## β-Si3N4(0001) covered with NH2 (6.0 nm⁻²) and NH (6.0 nm⁻²), band of the antisymmetric N-H stretch of hydrogen-bonded NH2 bonded to two Si (one mode per cell) at the reacting site after the step N-MoCl4* + NH3 → N-MoCl3(NH2)* + HCl (earlier: MoCl5 binds at N-H and loses Cl as HCl; one surface proton had also moved), 1.5 nm² cell
rev-vdW-DF2 results
remark: not checked against measurements; the product may have lower forms
infrared intensity (per cell, field normal to the surface): 2.9 km/mol